Crystal  Symmetry  Case  Theory  Remark  Result
ordered LaRh2Ga1.5Al0.5  #115  neutral Rh vacancy defect (v_Rh) (site 3 of 3), 30-atom supercell, elemental reference states  r2SCAN+D3(BJ)-ATM  -  defect formation enthalpy ΔHf 2.0 eV
ordered Zr0.5Ti0.5SiO4  #82  -  r2SCAN  -  hole effective mass (harmonic mean over directions) 1.502 m_0; mixing energy relative to ZrSiO4 and TiSiO4 in the I41/a structure 18.29 meV/atom
GaSiTe4  #82  substitutional S on the Te site (S_Te), 1 out of 20  optB88-vdW  doubtful: it includes the strain energy of another functional's geometry  energy of substitution -0.8 eV
MnNi4Ge  C2/m  (100) surface, 7.5 Å film  HSE06  -  net spin moment 1.1 Bohr magnetons per atom
CoAg  #164  -  PBEsol  -  a-axis lattice constant 2.679 Å; lattice constant c 17.69 Å
Ta3Al2C  #213  substitutional Ga on the Al site (Ga_Al), 1 out of 8  HSE06  doubtful: it includes the strain energy of another functional's geometry  energy of substitution 0.2 eV
SrB2PtO6  #148  substitutional In on the B site (In_B), 1 out of 8  r2SCAN+rVV10  -  energy of substitution 4.0 eV
CdI2  -  substitutional Al on the Cd site (Al_Cd) in a sheet, 1 out of 12  HSE06  -  work function 4.4 eV
CdZn3Se2Te2  P3m1  -  r2SCAN+D3(BJ)-ATM  -  E_form -0.6 eV per atom
Y2Cu3AlGa  #8  -  r2SCAN+SOC  -  V/N 18 A^3/atom
Mg4B15Ge  #1  dopants on mutually distant sites  TM  doubtful: it includes the strain energy of another functional's geometry  defect pairing energy (negative when pairing is favourable) -1.500 eV
YRh7  #225  neutral Rh vacancy defect (v_Rh) (next to 12 Rh), periodic cell with 32 atoms  LDA  -  density of states within about 0.4 eV of the Fermi energy 1.089 states/eV per atom
Hf2TiCrN4  #119  -  PBEsol  -  net spin moment 0.3 Bohr magnetons per atom
ordered FrNa0.5Li0.5Te  #115  -  r2SCAN  -  mixing energy relative to FrNaTe and FrLiTe in the P4/nmm structure 15.68 meV/atom
Ta5W4Pd  #123  -  PET-MAD-S 1.6 (machine-learned potential)  -  lowest ω_opt(Γ) (< 0 if imaginary) 42.01 cm-1
SrAu2AgGe  Imm2  -  PET-OMAD-S (machine-learned potential)  -  lowest ω_opt(Γ) (< 0 if imaginary) 38.11 cm-1
TiNb2Al9  Fmmm  neutral O interstitial, 36-atom cell  r2SCAN+D3(BJ)  -  density of states within about 0.4 eV of the Fermi energy 0.286 states/eV per atom
Zn7S2Te5  R3m  neutral Zn vacancy (site 6 of 7), 42-atom cell  PBEsol  doubtful  net spin magnetic moment per cell 0.418 μ_B; largest atomic spin magnetic moment 0.064 μ_B
MgCd2Zn3Te6  #25  neutral Zn vacancy defect (v_Zn) (site 3 of 3), 24-atom supercell, elemental reference states  r2SCAN  -  defect formation enthalpy ΔHf 2.9 eV
ordered Sn0.5Ge0.5S0.5Se1.5  #156  neutral S-on-Sn antisite (S_Sn) (next to 3 S and 3 Se), 36-atom supercell, elemental reference states  SevenNet-l3i5+D3(BJ) (machine-learned potential)  -  defect formation enthalpy ΔHf 2.5 eV
Ti5Cu(100)  #65  film 8.0 angstroms in thickness  HSE12  -  density of states within about 0.2 eV of the Fermi energy 0.666 states/eV per atom
Cs3Ag3AsP  #160  -  HSE06  -  G_VRH 7.04 GPa; E_Hill 18.86 GPa; mixing energy relative to Cs3Ag3P2 and Cs3Ag3As2 in the R-3m structure 0.586 meV/atom; polycrystalline Poisson's ratio ν (Hill average) 0.340; polycrystalline longitudinal elastic wave velocity vl 2.377 km/s; speed of sound (shear waves, polycrystal) 1.169 km/s
Al2O3  #8  neutral Al vacancy defect (v_Al), 30-atom simulation cell, O-rich chemical potentials  PBEsol+D3(BJ)  doubtful: it includes the strain energy of another functional's geometry  defect formation enthalpy ΔHf 5.8 eV
Ca2AgN  #63  neutral N vacancy defect (v_N), 32-atom supercell, elemental reference states  r2SCAN+SOC  doubtful: it includes the strain energy of another functional's geometry  defect formation enthalpy ΔHf 2.0 eV